First-principles data

| Formula | Symmetry | Case | Functional | Remark | Result |
|---|---|---|---|---|---|
| (Y, Al) co-substituted perovskite BaTiO₃ (1 Y on Ba sites and 1 Al on Ti sites per 8 formula units) | - | one quasi-random cell, stress-free, space group Cm, pseudocubic axes a ≤ b ≤ c | DFT (PBEsol) | not checked against measurements | unit-cell dimension a 3.934 angstrom; unit-cell edge length b 3.934 angstrom; c-axis length 4.007 angstrom; V/f.u. 62.01 Å^3; average inter-octahedral bond angle at the shared anions 173.1 degrees; maximum angular distortion of the unit cell from 90° 0.2 degrees |
| α-cristobalite SiO₂(101) with single silanols (one OH per surface Si) at 4.9 per nm² | - | reaction O-Mn(iPr-amd)* + HCOOH → O-Mn(O2CH)* + HiPr-amd (co-reactant's ligand exchange; following O-H* + Mn(iPr-amd)2 → O-Mn(iPr-amd)* + HiPr-amd; the grafted Mn is bonded to one O and one OH of the surface; iPr-amd = N,N'-diisopropylacetamidinato), 1.63 nm² cell | r2SCAN+rVV10 | - | new Mn-O bond length in the product 2.18 angstrom |
| amorphous multicomponent oxide with In, Ga and Zn cations in a mole ratio of 1:4:1 | - | Ga atom (bonded to 6 O; 3.65 Å from the defect) at interstitial H (charge +1; as a hydroxyl; nearest metals Ga at 2.5 Å, Ga at 2.5 Å, Ga at 2.8 Å, Ga at 2.8 Å and In at 3.0 Å) | HSE06 on r2SCAN geometries | such values missed their lab check; a learned potential made the glass; the sign means little, as η is near 1 | quadrupole interaction constant C_Q of the ⁷¹Ga nucleus -23.9 MHz |
| Pd2Si | P-62m | Ag on Si's site, the lowest of the inequivalent sites | RPBE on r2SCAN geometries | not checked against measurements | Ag impurity formation energy, referenced to bulk Ag and bulk Si 1.77 eV |
| SiH₂I₂* → SiH₂I* + I* elementary reaction on Si-terminated IrSi ((011) facet, axes b < a < c) with an Si precoverage of 7.6 per nm² | - | 1.57 nm² cell | RPBE//rev-vdW-DF2 | not checked against measurements; the surface itself rearranges | energy change of the surface reaction, each species adsorbed on its own -0.96 eV |
| hydroxyl-covered wurtzite-type ZnO(0001) bearing 5.6 bridge-bonded OH groups per square nanometer | - | Cl atom (bonded to Hf) of intact adsorbed HfCl4, coverage 0.92 per nm² | r2SCAN ΔSCF on r2SCAN+rVV10 geometries | not checked against measurements; the slab has an unscreened polarization field; a bond of the surface opens | EB(Cl 2p3/2) − EB(Cl 2p3/2, Cl bonded to Hf in HfCl₄ gas) -3.58 eV; initial-state term of ΔEB(Cl 2p3/2) relative to Cl attached to Hf in HfCl₄ gas -2.57 eV; final-state effect on the Cl 2p3/2 core-electron binding energy shift from Cl bonded to Hf in gaseous HfCl₄ -1.01 eV |
| Al-doped GaAs (F-43m, 3.4×10²⁰ cm⁻³, 1.56% of Ga sites substituted) | - | periodic array of neutral dopants, at the undoped r2SCAN lattice, no spin-orbit coupling | TASK on r2SCAN geometries | not checked against measurements | number of itinerant carriers in the host bands per dopant 0.00 |
| second transition state in the aqueous cleavage of the Si-N bond of Si(NH2)2(OH)-NH2 (a cluster model of silicon nitride) by F⁻ with NH4⁺ | - | 3 further explicit waters, etchant at 1 mol/L, its parts already together, associative path; at this point: Si-N breaks | ωB97M-V/SMD//B3LYP-D4 | - | bond order (Wiberg) of the Si–N linkage to the departing fragment 0.07; charge of the central Si in Knizia's intrinsic atomic orbital scheme 1.89 e; q_IAO(leaving N) -0.85 e |
| Si–O bond cleavage in the tin silicate cluster model SiF₃–OSn(OH)₃ by F⁻ in aqueous solution | - | 3 further explicit waters, etchant at 1 mol/L, associative path | ωB97M-V/SMD//B3LYP-D4 | this method missed its lab check; includes the metal's uptake of water; the metal may hold too few waters; forms with a further bridge, which can be much lower, were left out | ΔG(INT3, adduct) vs. separated reactants at 25 °C -74.9 kJ mol⁻¹; ΔG for forming the fourth intermediate, an adduct, from the isolated reactants at 25 °C -73.0 kJ mol⁻¹; Gibbs free energy of the fifth transition state (Si–O bond cleavage) relative to the separated reactants at 25 °C -44.5 kJ mol⁻¹; product-complex free energy at 25 °C, referenced to the free reactants -56.3 kJ mol⁻¹ |
| amorphous In-Zn mixed oxide with a molar In-to-Zn ratio of 5:1 | - | O atom (bonded to 4 In at 2.10 to 2.49 Å), defect-free, quenched sample 6 | r2SCAN with semicore states | such values missed their lab check; a learned potential made the glass | ¹⁷O quadrupole coupling C_Q (eQV_zz/h) -3.09 MHz |
| β-Si₃N₄(0001) with 6.0 NH₂ and 6.0 NH per nm² and a NH₂-for-Cl exchange density of 6.0 nm⁻² | - | one impact of a neutral 50 eV Ar atom, incident along the normal, on a line that passes 0.08 Å from H 0.7 Å above the top and 0.49 Å from N 0.1 Å below the top, slab at 0 K, at the moment of the greatest force on the projectile | RPBE on r2SCAN geometries | not checked against measurements; one trajectory, not a mean | PE vs. resting slab + distant projectile 18.73 eV |
| amorphous multicomponent oxide with In, Ga and Zn cations in a mole ratio of 4:1:1 | - | O atom (bonded to 3 In and 1 Zn at 2.10 to 2.23 Å), defect-free, quenched sample 5 | r2SCAN with semicore states | such values missed their lab check; a learned potential made the glass | ¹⁷O quadrupole coupling C_Q (eQV_zz/h) -2.70 MHz |
| monoclinic HfO2 | P21/c | C on O's site next to La on Hf's site, on the O site with 3 Hf neighbours at a mean 2.08 Å, net spin 2 μB at charge +1 and 1 μB at charge 0, in a metastable form at charge 0 | HISS | it has rearranged away from the named sites; one charge is never the lowest (negative U); such values missed their lab check | vertical PL energy, conduction band electron captured by the defect at q = +1 1.70 eV; E_abs for electron photoemission to the conduction band from q = 0 (vertical) 4.21 eV |
| bare, unpassivated (111) Cu₂O | - | surface Cu atom (bonded to 2 H and O, and to C of the adsorbate; 0.6 Å below the adsorbate-free surface's top heavy atom) beside reacted AlMe2(OiPr) (split into C4H10AlO (on Cu and O) and CH3 (on O)), coverage 0.81 per nm² | r2SCAN+rVV10 | another termination may be more stable; the surface is metastable, as it has a lower form; includes a rearrangement of the slab; other products may be lower | shortest Cu-H bond distance 1.85 angstrom; maximum bond distance r_max(Cu–H) 1.88 angstrom; interatomic distance between bonded Cu and O atoms 1.86 angstrom; Cu–C bond length to the adsorbate 2.20 angstrom |
| (101̄0) face of AlN, capped with one F per top-layer Al and one H per top-layer N, after adsorbing 8.6 HF per nm² | - | removal of one surface atom as AlF3(g), 0.93 nm² cell | r2SCAN+rVV10 | not checked against measurements; a rebuilt layer, which a real surface needn't reach; an upper bound | removal energy at the easiest site found, with any ligands taken from the surface 3.04 eV |
| amorphous multicomponent oxide with In, Ga and Zn cations in a mole ratio of 1:3:2 | - | O atom (neighbours Ga at 1.83 Å (which has 4 O), Zn at 2.03 Å (5 O), In at 2.14 Å (5 O)), defect-free, quenched sample 6, 1 eV broadening, energy scale calibrated to ZnO's measured peak | r2SCAN with a full core hole | not checked against measurements; a learned potential made the glass | σ_peak (O K-edge absorption, 1st of 3 peaks) 0.94 Mb; O K-edge absorption cross section at the 2nd of 3 peaks 0.81 Mb; σ_peak (O K-edge XAS, peak 3 of 3) 0.62 Mb |
| the gas-phase protolysis WO2Cl2 + CH3CH2OH → WO2(CH3CH2O)Cl + HCl | - | - | ωB97M-V//ωB97X-D3(BJ) | - | κ_Eck at 100 °C for the highest-lying TS 1.3; κ_Eck at 200 °C for the highest-lying TS 1.2; κ_Eck at 300 °C for the highest-lying TS 1.1; κ_Eck at 400 °C for the highest-lying TS 1.1 |
| Si–Si bond cleavage in the silicon cluster model SiH₃-SiH₃ by HF in water | - | 6 further explicit waters, etchant at 1 mol/L, associative path | ωB97M-V/SMD//B3LYP-D4 | this method missed its lab check | reactant complex (RC) electronic energy relative to infinitely separated reactants -19.8 kJ mol⁻¹; electronic energy ΔE of the first TS (formation of the silicon-fluorine bond) with the isolated reactants as zero 21.1 kJ mol⁻¹; ΔE_elec of the intermediate (adduct) vs. separated reactants 9.4 kJ mol⁻¹; electronic energy of transition state 2 with respect to the isolated reactants, Si-Si cleavage and 2 H transfers 55.0 kJ mol⁻¹; ΔE_elec of the product complex vs. separated reactants -108.8 kJ mol⁻¹ |
| aqueous Ga-N scission with F⁻ as the etching species (Ga(NH₂)₂(NH₃)-NHGa(NH₂)₂(NH₃) cluster for GaN) | - | 3 further explicit waters, etchant at 1 mol/L, a path on which the metal first binds the new group | LC-ωPBE-D3(BJ)/SMD//B3LYP-D4 | this method missed its lab check; includes the metal's uptake of water; the metal may hold too few waters; forms with a further bridge, which can be much lower, were left out | free energy of the pre-reaction complex with respect to the isolated reactants at 25 °C -31.6 kJ mol⁻¹; ΔG of TS1 for Ga-F bond formation at 25 °C with respect to the separate reactants 19.6 kJ mol⁻¹; free energy at 25 °C of the intermediate with the bond unbroken and a new non-aqua ligand on the metal centre, relative to the isolated reactants 4.4 kJ mol⁻¹; Gibbs free energy change ΔG on going from the separated reactants to the second TS (Ga–N scission) at 25 °C 29.4 kJ mol⁻¹; product-complex free energy at 25 °C, referenced to the free reactants -6.9 kJ mol⁻¹ |
| hafnium zirconate | Pc | Si_Hf–Mg_Hf pair, polar orthorhombic phase, Hf and Zr in alternate (001) planes, charge -1, spin 1/2, about C1 symmetry, nucleus: O with 2 Hf at 2.08 to 2.15 Å, 1 Zr at 2.20 Å and 1 O at 2.34 Å, 2.34 Å from the atom with the most spin | r2SCAN on HSE06 geometries | this charge is never the stable one | CQ(¹⁷O) -2.46 MHz; atomic spin population (Voronoi partitioning) 0.235 electrons |
| gallium monoarsenide | - | Nb_Ga, net spin 1 μB at charge +1 and 2 μB at charge 0 | r2SCAN meta-GGA | such values missed their lab check | photoluminescence linewidth at 0 K for recombination of a conduction-band electron with the defect in charge state +1 0.11 eV |
| orthorhombic silicon carbodiimide nitride | Aea2 | Zn_Si | r2SCAN with HSE06 band edges + a polaron self-interaction correction | the host's gap may be too narrow | (1−/2−) CTL above the VBM 2.41 eV; (1−/2−) CTL below the CBM 3.36 eV |
| reaction NiCp(NO)* → Ni(Cp)* + NO* on Ni/Si-terminated NiSi(111) precovered with 7.8 Ni per nm² | - | 1.16 nm² cell | harmonic transition-state theory on rev-vdW-DF2 | this method missed its lab check on clean surfaces' barriers; may be too fast, as any rise to the separated fragments isn't counted | log10 k_fwd (s⁻¹) at 200 °C 8.1; log10 k_fwd (s⁻¹) at 300 °C 8.9; log10 k_fwd (s⁻¹) at 400 °C 9.4; log10 of the reaction probability per gas-surface collision at 300 °C 0.0 |
| Al(C2H5)2Cp adsorbed on Al/Cu-terminated θ-CuAl2(101) | - | - | rev-vdW-DF2 | this method missed its lab check on binding energies | Gibbs adsorption energy within the harmonic approximation at 200 °C and 10 Pa 0.01 eV; Gibbs adsorption energy within the harmonic approximation at 300 °C and 10 Pa 0.29 eV; Gibbs adsorption energy within the harmonic approximation at 400 °C and 10 Pa 0.56 eV |